Calculations on the complex formed by a beryllium substitutional on indium and a tin substitutional on indium in cubic InP [F-43m, #216] (charge 0, atom: P with 1 Be at 2.30 Å, 1 Sn at 2.54 Å and 2 In at 2.60 Å, 2.3 Å from the defect) with HSE06 ΔSCF on r²SCAN geometries (remark: such values missed their lab check, which had only other elements; one k-point can split like atoms by about 0.3 eV) yield a change in phosphorus 2p binding energy from its perfect-crystal value of 0.26 eV.